Calculated properties

At the AM05 level, InGa3Al2Sb6 (space group Cm) (remark: doubtful: the gap is so narrow that the bands may be crossed or inverted) shows a theoretical band gap of 0.09 eV. According to r²SCAN, Ta8ZrNb3 (space group C2/m) has a density of states within about 0.4 eV of the Fermi level of 1.339 states/eV per atom, a shear modulus (Hill average) of 46.41 GPa, a Young's modulus (Hill average) of 128.2 GPa, a highest zone-centre vibration of the computed cell of 188.2 cm⁻¹, an energy of mixing from Ta2Nb and Ta2Zr in the I4/mmm structure of 18.04 meV/atom and a Poisson's ratio (Hill average) of 0.381. At the r²SCAN level, ordered Mg0.5Cd0.25Zn0.25O (space group P3m1, no. 156) shows a lowest optical phonon at the zone centre (negative if imaginary) of 55.94 cm⁻¹, a mean lattice thermal conductivity at 300 K of 20.67 W/(m K), a lattice thermal conductivity across the c axis at 300 K of 26.96 W/(m K), a lattice thermal conductivity along the c axis at 300 K of 8.076 W/(m K) and a mean lattice thermal conductivity at 300 K with a single isotope of each element of 22.03 W/(m K). According to r²SCAN, YCuTe2 (space group P3m1) has a lowest optical phonon at the zone centre (negative if imaginary) of 68.91 cm⁻¹. At the HSE06 level, LiScSeTe (space group P3m1, no. 156) shows a theoretical band gap of 1.86 eV. According to MVS, CoSnF6 (space group R-3) has a largest spin moment on one atom of 2.817 μB. At the LC-ωPBE level, lanthanum indium sulfide (LaInS2) (space group P6_3/mmc, no. 194) shows a theoretical band gap of 6.12 eV. At the r²SCAN level, zirconium palladium silicide (ZrPdSi) (space group P-6m2, no. 187) shows a volume of 16.7 Å³/atom. At the HSE06+D3(BJ) level, platinum telluride (PtTe) (space group R-3m, no. 166) (-2.4% [1-100] uniaxial strain) shows a density of states within about 0.2 eV of the Fermi level of 0.370 states/eV per atom, a mean Fermi velocity of 10.08 10⁵ m/s, an energy relative to the unstrained cell of 3.386 meV/atom and a uniaxial stress, positive in tension of -2.128 GPa. At the HSEsol level, barium zinc bismuth phosphide (Ba2Zn4BiP3) (space group C222, no. 21) shows a density of states within about 0.4 eV of the Fermi level of 0.259 states/eV per atom. According to TM, the Hf-Rh-Zn compound Hf4RhZn (space group P4/mmm, no. 123) has a formation energy of -0.41 eV/atom. At the optB88-vdW level, barium lutetium selenide (BaLu2Se3) (space group P-3m1, no. 164) (remark: without LO-TO splitting) shows a highest zone-center phonon frequency of 184 cm-1. At the PBEsol level, InGa5P3As3 (space group P3m1, no. 156) shows a bulk modulus of 72 GPa. At the BEEF-vdW level, Mo2CuRh (space group P4/mmm) (on the lattice of Mo2IrRh) shows a theoretical band gap of 0.00 eV. At the optB86b-vdW level, InB3N4 (space group P-4m2, no. 115) shows a theoretical smallest direct gap of 1.448 eV. According to revTPSS, Ba2LaSbO6 (space group R-3, no. 148) has a volume of 16.2 Å³/atom.